First-principles data

When CaAg2GaS4 [I-42m] is calculated with PBEsol, the volume is 20.1 Å³/atom. We ran LDA on Al₄Se₃Po₂ [C2/m, #12] and found that its volume is 22.8 Å³/atom. When LiBaSb [P6̄m2, #187] is calculated with AM05, the energy of formation is -0.89 eV/atom. We ran TM on PdPtH₆ [R3̄, #148] (ε_biax = -1.6% in the (101̄0) plane) and found that its calculated band gap is 0.00 eV. We ran PBEsol on Sc₃Mn₂Zn [P4/mmm, #123] and found that its lowest optical phonon at the zone centre (negative if imaginary) is 96.47 cm⁻¹. We ran MGGAC on magnesium tin nitride (MgSnN₂) [R3m, #160] (remark: doubtful: the gap is so narrow that the bands may be inverted) and found that its hole mass (harmonic mean over directions) is 0.295 m_e. We ran PBEsol on ordered Ga₀.₁₂₅Al₀.₈₇₅P [P3m1, #156] and found that its hole mass (harmonic mean over directions) is 0.408 m_e, its shear modulus (Hill average) is 44.83 GPa, its Young's modulus (Hill average) is 114.7 GPa, its elastic constant C11 is 152.9 GPa and its elastic constant C12 is 60.27 GPa. When TiAg [Pmma, #51] (ε_biax = -1.2% in the (010) plane) is calculated with LAK, the density of states within about 0.2 eV of the Fermi level is 0.722 states/eV per atom, the mean Fermi velocity is 3.933 10⁵ m/s, the spin polarisation near the Fermi level is -5.02 % and the largest spin moment on one atom is 0.985 μB. When zinc metatitanate (ZnTiO₃) [Cmc2₁, #36] is calculated with r2SCAN (remark: without LO-TO splitting), the top optical phonon is 775 cm-1. When ScPt₂Si₂ [I4/mmm, #139] is calculated with HISS, the density of states within about 0.2 eV of the Fermi level is 0.320 states/eV per atom. We ran G0W0+BSE on ScGaF₆ [Fm3̄m, #225] and found that its binding energy of the lowest direct exciton is 2.883 eV, its energy of the lowest bright exciton is 9.416 eV and its refractive index at 589 nm with excitons is 1.444. We ran EAM (force field) on Pt₅Au [P4/mmm, #123] (ε_biax = +2.4% in the (001) plane) and found that its energy relative to the unstrained cell is 5.052 meV/atom and its mean in-plane stress, positive in tension is 1.807 GPa. When BaMoAsO₆ [P312, #149] is calculated with r2SCAN, the calculated band gap is 0.33 eV. We ran mBEEF on Rh₂In₂Sn [P3̄m1, #164] (ε_biax = +1.5% in the (0001) plane) and found that its volume is 19.3 Å³/atom. We ran PET-MAD-S 1.6 (machine-learned potential) on LaLu₃Se₄F₄ [Imm2, #44] and found that its volume is 22.1 Å³/atom. We ran r2SCAN on GaAl3P2NAs [Pm] and found that its volume is 18.1 Å³/atom. When ScInAl2N4 [R-3m] (-3.6% biaxial strain in the (0001) plane, other dimensions held) is calculated with HSE06, the calculated smallest direct gap is 3.392 eV. We ran GW (G0W0@HSE06) on Sb2SnSe5 [P1] and found that its calculated smallest direct gap is 2.710 eV. We ran r2SCAN+D4 on SbAsN₆ [R3, #146] (+1.5% uniaxial deformation along [112̄0]) (remark: doubtful) and found that its static permittivity is 13.2. When CuAu-ordered Ga₀.₅Al₀.₅As [P4̄m2, #115] (under 8 GPa pressure) is calculated with PET-MAD-S 1.6 (machine-learned potential), the volume is 20.8 Å³/atom. We ran HSE06 on CaMgCd₂O₄ [Cmmm, #65] and found that its volume is 12.3 Å³/atom. When VRu2Zn [P4/mmm] (-1.5% uniaxial strain along [110]) is calculated with vdW-DF-cx, the volume is 13.1 Å³/atom. We ran PBEsol on SnHg3SeTe3 [R3m] and found that its energy of formation is -0.15 eV/atom. When Na₂YBiO₄ [P2/m, #10] is calculated with r2SCAN (remark: without LO-TO splitting), the top optical phonon is 480 cm-1.